Calculated properties

Compound, Symmetry, System, Method, Remark, Isotropic ⁶⁹Ga hyperfine coupling a [MHz], Axial ⁶⁹Ga hyperfine coupling b (A∥ = a + 2b) [MHz]
wurtzite GaN, P63mc, "Al on Ga's site next to a vacancy of Ga, charge 0, spin 3/2, about Cs symmetry, nucleus: Ga with 4 N at 1.92 to 1.96 Å, 1.92 Å from the atom with the most spin, mean of 2 alike, the higher in isotropic coupling's size of 2 such", DD-PBE0 on HSE06 geometries, the isotropic part lacks core polarization, -30.3, -0.46
beta-Ga2O3, -, "Ga vacancy next to substitutional F on the O site, charge -1, spin 1/2, on the Ga site with 4 O at a mean 1.84 Å and the O site with 3 Ga at a mean 1.91 Å, about Cs symmetry, nucleus: Ga with 6 O at 1.91 to 2.09 Å, 1.97 Å from the atom with the most spin, mean of 2 alike", HSE06, the isotropic part lacks core polarization, -85.7, -0.70
GaInO4Zn, #10, "substitutional Pt on the Ga site, Ga and Zn ordered in rows, charge +2, spin 1/2, about C1 symmetry, nucleus: Ga with 5 O at 1.85 to 2.17 Å, 3.42 Å from the atom with the most spin", DD-PBE0 on HSE06 geometries, the isotropic part lacks core polarization, 18.3, 5.87